Calculated properties

Formula; Symmetry; Functional; Remark; Energy of formation [eV/atom]
Zr2V3Cr; R-3m; HSE06; doubtful: it includes the strain energy of another functional's geometry; 0.19